We ran HSE06 on r²SCAN+rVV10 geometries on a slab model of the antipolar orthorhombic Pbca Hf₀.₅Zr₀.₅O₂ (100) surface (free-standing, 6 cation layers) (10.0 × 5.2 × 5.1 Å cell setting, Hf/Zr ordered in alternate layers, substitutional NH on 1 O site(s) per 27 Å² of each surface) (remark: not checked against measurements; the bare film is only metastable) and found that its E(products) − E(reactants) per O replaced by NH when the bare slab reacts with NH₃ and liberates H₂O is 1.113 eV.
We ran r²SCAN ΔSCF on r²SCAN+rVV10 geometries on an F atom (bonded to 2 Ti of the surface) of reacted MoF6 (split into F4MoO (with O from the slab, on O and Ti) and 2 × F (on Ti)) on TiO₂(110) (rutile, clean surface) (adsorbed at an areal density of 0.87/nm²) (remark: not checked against measurements; other products may be lower) and found that its chemical shift ΔE_b of the fluorine 1s binding energy relative to fluorine bonded to molybdenum in MoF₆ vapour is -2.63 eV, its ΔBE_initial(F 1s) vs. F bonded to Mo in MoF₆(g) is -1.21 eV and its screening contribution to the F 1s binding energy shift with respect to F bound to Mo in gaseous MoF₆ is -1.42 eV.
We ran PBEsol on HSE06 geometries on a rhenium-for-magnesium substitution (ReMg) in rock-salt MgO (charge +1, spin 1, about D4h symmetry, nucleus: O with 6 Mg at 2.07 to 2.12 Å, 4.69 Å from the atom with the most spin, mean of 16 alike) and found that its isotropic ¹⁷O hyperfine constant A_iso is -0.38 MHz, its uniaxial hyperfine constant b of the oxygen-17 nucleus (A∥ = a + 2b) is -0.19 MHz, its ¹⁷O NQCC is -0.10 MHz and its atomic spin population (Voronoi partitioning) is 0.001 electrons.
When the chlorine-on-oxygen substitutional defect in amorphous indium-gallium-zinc oxide (In:Ga:Zn molar ratio of 2:1:1) (O site, first coordination shell in the undefected structure: 2 Ga (1.83, 1.84 Å) + 1 Zn (2.03 Å)) is calculated with HSE06 (remark: a learned potential made the glass; not checked against measurements; one site in one model), the reaction energy ΔE for V_O (charge 0) + ½Cl₂ → filled site (charge +1) with E_F at the conduction band minimum (negative if favourable) is -1.62 eV and the reaction energy ΔE for V_O (charge +2) + ½Cl₂ → filled site (charge +1) with E_F at the conduction band minimum (negative if favourable) is -0.83 eV.
When CH₃CH₂CH adsorbed on Al/Cu-terminated η2-CuAl(001) (axes b < c < a) is calculated with rev-vdW-DF2, the shortest C-Al distance (adsorbate C, surface Al) is 2.05 Å, the length of the longest C-H bond within the adsorbed species is 1.11 Å and the r(C–C) within the adsorbate is 1.53 Å.
When a C atom (bonded to 3 H and N; one of 8 alike) of intact adsorbed Hf(NMe2)4 on HfO₂(001) (monoclinic, fluorinated, bridging F: 7.6 nm⁻²) (adsorbed at an areal density of 0.95/nm²) is calculated with r²SCAN ΔSCF on r²SCAN+rVV10 geometries (remark: its lab check passed, but had no case like this; one of several forms of this termination; the surface is metastable, as it has a lower form), the binding energy E_b of the carbon 1s level with respect to the vacuum level of the surface without adsorbates (calibrated to one measured line) is 290.80 eV.
We ran transition-state theory on HSE06-D3(BJ)//r²SCAN+rVV10 with a ωB97M-V cluster correction on the reaction Si-H* + AlMe3 → Si-AlMe2* + CH4 (ligand exchange on a hydrogen-ended surface) on (110) face of silicon with one hydrogen atom chemisorbed on every outermost atom (periodic cell with a 1.25 nm² cross section) (remark: not checked against measurements) and found that its log10 k for the surface reaction of the adsorbed reactant (k in s⁻¹, 300 °C) is 0.3 and its log10 k for the surface reaction of the adsorbed reactant (k in s⁻¹, 400 °C) is 2.2.
When the reaction N-H* + Ti(OMe)4 → N-Ti(OMe)3* + MeOH (first ligand exchange) on β-Si₃N₄(0001) terminated with 6.0 NH₂ and 6.0 NH groups per nm² (periodic cell with a 1.50 nm² cross section) is calculated with HSE06-D3(BJ)//r²SCAN+rVV10 (remark: r2SCAN+rVV10 missed its lab check on barriers), the E(TS) − E(adsorbed reactants) is 0.66 eV, the barrier height measured from the separated reactants is -0.27 eV, the reverse activation energy relative to the adsorbed products is 0.30 eV and the overall activation energy (maximum energy increase from any state to any later state, including desorption) is 0.81 eV.
When the etch step (*O)2SiF2 + HCl(g) → (*O)SiClF2 + *OH (HCl breaking the Si-O back bond; once the site has reacted with 1 HF) on amorphous SiO2 with 1.4 free OH per nm² (at the Si that starts bonded to F at 1.58, F at 1.58, O at 1.59 and O at 1.61 Å, whose 1.59 Å bond breaks, 1.45 nm² cell) is calculated with transition-state theory on HSE06-D3(BJ)//r²SCAN+rVV10 (remark: r2SCAN+rVV10 missed its lab check on barriers; one patch of a glass that a learned potential made; one site of one small amorphous model; the surface is metastable, as it has a lower form), the common logarithm of the rate in s⁻¹ per empty site for crossing the barrier from the gas at 1 Torr and 25 °C is -17.0, the common logarithm of the rate in s⁻¹ per empty site for crossing the barrier from the gas at 1 Torr and 250 °C is -9.1, the common logarithm of the rate in s⁻¹ per empty site for crossing the barrier from the gas at 1 Torr and 600 °C is -4.7, the log₁₀ of the surface reaction rate constant k (s⁻¹) from the adsorbed state at 25 °C is -13.0, the log₁₀ of the surface reaction rate constant k (s⁻¹) from the adsorbed state at 250 °C is -2.6 and the log₁₀ of the surface reaction rate constant k (s⁻¹) from the adsorbed state at 600 °C is 2.9.
We ran PBEsol on the band of the umbrella of CH3 bonded to N (mixed with the antisymmetric deformation of CH3 bonded to N; 6 modes per cell) at the reacting site after the step Si-H* + Hf(NMe2)4 → Si-Hf(NMe2)3* + HNMe2 on 4H-SiC(0001), with one H on each top Si atom (1.0 nm² cell) (remark: not checked against measurements; the product may have lower forms) and found that its IR intensity per cell from the dynamic dipole normal to the surface is 5.4 km/mol.
When monoclinic (P21/c) Hf0.5Zr0.5O2 with K on 6.25% of the cation sites and compensating vacancies on 4.69% of the O sites (stress-free, one quasi-random Hf15Zr15K2O61 cell) is calculated with HSE06 (remark: not checked against measurements), the smallest pseudocubic lattice constant is 5.137 Å, the intermediate pseudocubic lattice constant is 5.213 Å and the length of the longest pseudocubic cell edge is 5.332 Å.
We ran HSE06 on a titanium-for-zinc substitution (TiZn) in sphalerite ZnSe (total magnetic moment 1 μB for q = +1 and 2 μB for q = 0) (remark: such values missed their lab check) and found that its Franck–Condon relaxation energy in charge state +1 after a vertical transition from charge state 0 is 0.31 eV, its electron–phonon coupling strength (Huang–Rhys factor) in charge state +1, from the geometry of charge state 0 is 14, its effective phonon energy at charge +1, +1/0 configuration coordinate is 21 meV, its Franck–Condon relaxation energy in charge state 0 after a vertical transition from charge state +1 is 0.31 eV, its electron–phonon coupling strength (Huang–Rhys factor) in charge state 0, from the geometry of charge state +1 is 14 and its effective phonon energy at charge 0, +1/0 configuration coordinate is 21 meV.
We ran r²SCAN on HSE06 geometries on Pd on Si's site in zinc-blende SiGe in F-43m (an ordered alloy, charge -1, spin 1/2, about C1 symmetry, nucleus: Ge with 4 Si at 2.40 Å, 5.96 Å from the atom with the most spin) (remark: not the lowest state that a search found; the ground state is unsure; sensitive to the k-mesh) and found that its atomic spin population (Voronoi partitioning) is 0.028 electrons.
When Ag substituting for Ni at the Σ3 (111)[11̄0] symmetric tilt grain boundary in CsCl-type NiAl (solute coverage of 3.52 nm⁻²) is calculated with PBEsol + Landauer transport (remark: the same calculation in r2SCAN missed its lab check on pure metals' clean boundaries; may not be converged), the RA_doped − RA_clean is 0.127 fΩ m², the resistance-area product is 0.807 fΩ m², the electron reflection coefficient R (mean) is 46.7 % and the areal Landauer conductance is 0.5785 ×10¹⁵ S/m².
We ran RPBE on diffusion of the interstitial O along the (110) twin boundary in MnP-type NiSi (remark: not checked against measurements; some host atoms leave their sites in the lowest form) and found that its segregation energy of the defect from the NiSi lattice interior (negative = trapped at the boundary) is -0.64 eV.
We ran r²SCAN+rVV10 on one H2 molecule on free-standing monolayer 1H-MoSe2 with a vacancy of one Mo and three of its Se neighbours (cut from the upper face) (remark: r2SCAN+rVV10 missed its lab check on the few such cases measured; the defect has reconstructed, with an atom moved to another site; one such state, which may not be the lowest) and found that its ΔE_diss for dissociative adsorption, negative if exothermic from the free gas is -0.241 eV.
We ran RPBE on KTaO₃ in Pm3̄m, no. 221 (cubic perovskite structure, stretched along [110] with the remaining stresses relaxed to zero) (remark: not checked against measurements; in r2SCAN an instability sets in before the peak) and found that its engineering tensile strain at peak stress is 35 %.
When gaseous Fe(C11H5F6N3)(hfac)2 (C11H5F6N3 has SMILES FC(F)(F)c1cc(C(F)(F)F)nc(-c2ccccn2)n1) (from the solid, SG P21/c, 4 formula units in the primitive cell) is calculated with r²SCAN on an unrelaxed geometry taken from a crystal, the energy of S = 1 above S = 2 is 91 kJ mol⁻¹ and the energy of S = 0 above S = 2 is 113 kJ mol⁻¹.
We ran ωB97X-D3(BJ) on the product complex of the gas-phase reaction Ru(C2H5)Cp(CO)2 + SiH(OSiH3)3 → RuH(C2H5)(CO)2 + Si(OSiH3)3(cyclo[CHCHCHCHCH]) (singlet; second reactant: a molecular model of a hydride; surface modeled: silica) and found that its r(Si–C) for the bond made in the reaction is 1.86 Å and its MBO(Si–C) for the bond formed during the reaction is 1.05.
When HfH(NH₂)(a) → HfH(a) + NH₂(a), HfN(100), Hf/N termination is calculated with r²SCAN+rVV10//rev-vdW-DF2 (remark: the same calculation in rev-vdW-DF2 missed its lab check), the transition-state energy relative to the adsorbed reactant is 1.41 eV.
When gaseous AlH2(SiMe3) (name: dihydrido(trimethylsilyl)aluminium) is calculated with binary-encounter-Bethe (BEB) theory on G0W0 levels//ωB97X-D3(BJ) (remark: not checked against measurements), the E(σ_max) for electron-impact ionization is 63 eV.
When the ligand transfer F* + BCl3 → Cl* + BFCl2, which hands Cl to a top Sc atom (originally bonded to 5 F) on ScF₃(100) surface at its five-coordinated site (lateral cell area of 1.62 nm²) is calculated with HSE06-D3(BJ)//r²SCAN+rVV10 (remark: r2SCAN+rVV10 missed its lab check on barriers; a higher saddle may lie on the way; a lower path may exist; a more strongly bound state lies off this path), the overall energy barrier, desorption included (largest energy rise from any state to any later state) is 1.22 eV.
When V migration by the interstitial mechanism in rhombohedral LaAlO3 in R-3c (path: the lowest for long-range travel along one line, charge +2) is calculated with HSE06 (remark: not checked against measurements), the diffusion energy barrier is 0.99 eV.
When interstitial P in cubic La2O3 in Ia-3 is calculated with r²SCAN with HSE06 band edges (remark: a lower state may be missing; r2SCAN misplaces the host's 4f levels; the host's gap may be too narrow), the charge-state transition level (+3/+1) referenced to the VBM is 3.11 eV, the charge-state transition level (+3/+1) under the CBM is 1.82 eV, the charge-state transition level (+1/−1) referenced to the VBM is 3.23 eV, the charge-state transition level (+1/−1) under the CBM is 1.69 eV, the charge-state transition level (−1/−3) referenced to the VBM is 3.53 eV and the charge-state transition level (−1/−3) under the CBM is 1.40 eV.
We ran r²SCAN+rVV10 on the reaction Se-Se + HCl → Se-Cl + H-Se of one molecule with one Se-Se bond in amorphous GeSe2 (at one 2.35 Å bond picked as typical, with the attacked Se bonded to 1 Se and 1 Ge, and the leaving Se to 1 Se and 1 Ge at an angle of 96° to the bond) (remark: not checked against measurements; a learned potential made the glass) and found that its energy of the pre-reaction complex relative to the gas-phase molecule and the bare glass is -0.25 eV.
We ran r²SCAN molecular dynamics on a lattice O atom given an initial recoil energy in InGaZnO₄ (layered Ga/Zn-ordered structure (b < a < c), PKA bonded to 2 Ga and 2 Zn, 182-atom supercell at 0 K, recoil along [1 -0.3 -0.75], 42° from aiming at a bonded neighbour, passing 0.3 Å from the O atom 2.6 Å ahead, one trajectory after a 24.8 eV recoil) (remark: may be off, as a trajectory didn't conserve energy well) and found that its primary knock-on atom (PKA) kinetic energy E_k at a simulation time of 311.69 fs is 0.03 eV and its primary knock-on atom (PKA) kinetic energy E_k at a simulation time of 469.18 fs is 0.01 eV.
We ran r²SCAN+rVV10 on non-polar orthorhombic (Pbcn) Hf0.75Zr0.25O2 with Mg on 6.25% of the cation sites and compensating vacancies on 3.12% of the O sites (stress-free, one quasi-random Hf23Zr7Mg2O62 cell) (remark: not checked against measurements) and found that its smallest pseudocubic lattice constant is 4.941 Å, its intermediate pseudocubic lattice constant is 5.198 Å and its length of the longest pseudocubic cell edge is 5.645 Å.
When heavily doped CdTe (F-43m) with 1.56% substitution of Cd by Na ([Na] = 2.3×10²⁰ cm⁻³) (periodic impurities in the neutral charge state, lattice vectors from r2SCAN+rVV10 before doping) is calculated with r²SCAN (remark: not checked against measurements), the direction-averaged linear strain of the lattice at zero stress is 0.043 %, the linear lattice strain per unit dopant concentration is 1.89 Å3 and the theoretical lattice-strain contribution to the doping-induced band gap change is -0.004 eV.
When the reaction Ir(MeCp)(chd)* → Ir(chd)* + (MeCp)* on Ir(111) precovered with 7.4 O per nm² (1.61 nm² cell, chd: 1,3-cyclohexadiene) is calculated with harmonic transition-state theory on optB88-vdW//rev-vdW-DF2 (remark: the same calculation in rev-vdW-DF2 missed its lab check on clean surfaces' barriers; the path may rise further; any barrier to entering the layer is left out; only an estimate, as no saddle converged; may be too fast, as any rise to the separated fragments isn't counted), the log10 γ (reaction probability per gas-phase collision with the surface, no blocking by the layer, 300 °C) is -1.9.
We ran harmonic transition-state theory on rev-vdW-DF2 on the reaction SiH₃CH₃* → CH₃* + SiH₃* on Si-terminated NiSi₂(111) precovered with 5.2 CH₂CHCH₂ per nm² (simulation cell of 1.15 nm² in the surface plane) (remark: this method missed its lab check on clean surfaces' barriers; the layer has a lower arrangement that the search missed; the barrier may be too high, as the path starts above the reactants' lowest state; the layer rearranges into a higher form than its reference, and a lower one may exist; the search may have missed a lower arrangement of the layer) and found that its log10 γ (reaction probability per gas-phase collision with the surface, no blocking by the layer, 300 °C) is -31.0.
When an O atom (bonded to 2 In and 1 Ga; 3.11 Å from the defect) at an O vacancy with one H 3.6 Å away (charge -1; as H on metal; the missing O was bonded to 3 In; the metals nearest to the vacant site are Ga at 1.7 Å, In at 1.7 Å, In at 2.3 Å, In at 3.1 Å and In at 3.1 Å) in amorphous In-Ga-Zn oxide (In:Ga:Zn = 3:1:1) is calculated with LAK on r²SCAN geometries (remark: such values missed their lab check; a learned potential made the glass; it may ionize in a larger cell; metals trap two of the electrons, and in HSE06 such forms are almost never as stable as charge +1), the ¹⁷O NMR quadrupolar coupling parameter C_Q is 4.54 MHz.
When F on O's site next to La on Zr's site in ZrSiO4 in I41/amd (charge +1, spin 1/2, about C1 symmetry, nucleus: Zr with 8 O at 2.05 to 2.31 Å, 2.11 Å from the atom with the most spin) is calculated with HSE06 (remark: the defect's images may have set the spin's place; the isotropic part is numerically unsure by about 3 MHz; the isotropic part lacks core polarization), the A(⁹¹Zr) principal value (smallest in magnitude) is 9.88 MHz, the intermediate-magnitude principal value of the ⁹¹Zr hyperfine tensor is 10.6 MHz and the zirconium-91 principal hyperfine coupling (largest in magnitude) is 11.6 MHz.